Computed values

| Compound | Space group | System | Method | Remark | ⟨d(H–Mg)⟩ over 6 Mg neighbors of the defect H [Å] |
|---|---|---|---|---|---|
| cubic magnesium oxide | Fm-3m | oxygen vacancy defect paired with the hydrogen interstitial, charge +1, Oh symmetry | RPBE at r2SCAN's lattice | the H fills the vacancy | 2.189 |